Calculated properties

Crystal	Space group	Theory	Result	experimental value
osbornite (TiN)	-	SevenNet-l3i5 (machine-learned potential)	shear modulus (Hill average) 140.2 GPa; Young's modulus (Hill average) 362.3 GPa; elastic constant C11 509.5 GPa; elastic constant C12 180.5 GPa; elastic constant C44 126.0 GPa; Poisson's ratio (Hill average) 0.292	shear modulus 192 GPa (cubic), Young's modulus 350 GPa, C11 631 GPa (cubic), C12 165 GPa (cubic), C44 163 GPa (cubic), Poisson's ratio 0.222 (ceramic, hot isostatically pressed at 180 MPa, about 99.3% dense, vibrating discs)
SnSiGe4N8	Pm	PBEsol	shear modulus (Hill average) 68.60 GPa; Young's modulus (Hill average) 176.8 GPa; highest zone-centre vibration of the computed cell 925.0 cm⁻¹; energy of mixing from SnGe2N4 and SiGe2N4 in the P21/m structure 44.31 meV/atom; Poisson's ratio (Hill average) 0.289; Vickers hardness (empirical estimate) 10.36 GPa	-
rhombohedral Li<sub>2</sub>SbAsO<sub>6</sub>	#146	SevenNet-l3i5 (machine-learned potential)	shear modulus (Hill average) 32.03 GPa; Young's modulus (Hill average) 84.55 GPa; highest zone-centre vibration of the computed cell 659.4 cm⁻¹; energy of mixing from LiAsO3 and LiSbO3 in the R-3 structure 9.572 meV/atom; Poisson's ratio (Hill average) 0.320	-
monoclinic Mg<sub>2</sub>ZnCd<sub>5</sub>O<sub>8</sub>	#6	MACE-MPA-0+D3(BJ) (machine-learned potential)	shear modulus (Hill average) 23.10 GPa; Young's modulus (Hill average) 64.54 GPa; highest zone-centre vibration of the computed cell 533.3 cm⁻¹; energy of mixing from MgZn3O4 and MgCd3O4 in the Pm structure 5.364 meV/atom; Poisson's ratio (Hill average) 0.397; longitudinal speed of sound in a polycrystal 4.882 km/s	-
orthorhombic CaMgCo<sub>4</sub>O<sub>8</sub>	#38	PET-OMat-S (machine-learned potential)	shear modulus (Hill average) 80.99 GPa; Young's modulus (Hill average) 209.4 GPa; highest zone-centre vibration of the computed cell 601.5 cm⁻¹; Poisson's ratio (Hill average) 0.293; longitudinal speed of sound in a polycrystal 7.102 km/s; transverse speed of sound in a polycrystal 3.846 km/s	-
monoclinic CaCdI<sub>4</sub>	#10	PBE+D3(BJ)	shear modulus (Hill average) 8.00 GPa; Young's modulus (Hill average) 20.44 GPa; Poisson's ratio (Hill average) 0.278	-
orthorhombic SnGe<sub>2</sub>SiO<sub>8</sub>	#35	SevenNet-l3i5 (machine-learned potential)	shear modulus (Hill average) 125.8 GPa; Young's modulus (Hill average) 315.4 GPa	-
tetragonal K<sub>2</sub>AlF<sub>5</sub>	#123	PBEsol	shear modulus (Hill average) 15.84 GPa; Young's modulus (Hill average) 40.27 GPa; elastic constant C11 50.95 GPa; elastic constant C12 5.15 GPa; elastic constant C13 15.56 GPa; elastic constant C33 114.5 GPa	-
monoclinic YNbO<sub>4</sub>	#4	MACE-MPA-0+D3(BJ) (machine-learned potential)	shear modulus (Hill average) 67.95 GPa; Young's modulus (Hill average) 174.1 GPa; Poisson's ratio (Hill average) 0.281; longitudinal speed of sound in a polycrystal 6.335 km/s; transverse speed of sound in a polycrystal 3.495 km/s; elastic Debye temperature 503.3 K	-
orthorhombic HfTiN	#65	PET-OMat-S (machine-learned potential)	shear modulus (Hill average) 117.0 GPa; Young's modulus (Hill average) 292.2 GPa	-
tetragonal Mg<sub>3</sub>ZnSe<sub>2</sub>S<sub>2</sub>	#123	SevenNet-l3i5 (machine-learned potential)	shear modulus (Hill average) 37.44 GPa; Young's modulus (Hill average) 95.90 GPa	-
monoclinic WMoN<sub>2</sub>	#8	PET-OMat-S (machine-learned potential)	shear modulus (Hill average) 221.4 GPa; Young's modulus (Hill average) 548.7 GPa	-